Computed values

Within r2SCAN+rVV10, CuZn₂AlP₈ in P2₁/c is found to have an average surface energy γ_avg of the Wulff particle of 0.89 J/m2, a dominant facet family's share of the equilibrium crystal shape (ECS) area of 42 %, a flatness of the equilibrium crystal habit of 1.1, an elongation of the Wulff shape of 1.01, a sphericity of the Wulff shape of 0.91 and an E_form (5 nm NP) of -0.160 eV per atom.
Within r2SCAN+rVV10, CsPd₄Zn₂As₂ in P4/mmm is found to have a shear modulus of 30 GPa and a Young's modulus E of 78 GPa.
cobalt blue (CoAl₂O₄) was studied in r2SCAN+U, where its bulk modulus K equals 211 GPa.
Within r2SCAN+rVV10, Si2O3 in R32 is found to have a theoretical smallest direct gap of 5.11 eV.